Calculations on BaTiO3 (perovskite, 8 f.u. cell, 2 Na in place of Ba, 2 Nb in place of Ti) (stress-free monoclinic Cm structure, one SQS configuration) with r2SCAN+rVV10 (remark: not checked against measurements) yield a mean bond length of Nb of 1.981 Å, a shortest bond of Nb of 1.928 Å, an effective coordination number of Nb of 5.8, a largest displacement of Nb from its ideal site of 0.13 Å and a largest displacement of O from its ideal site of 0.05 Å.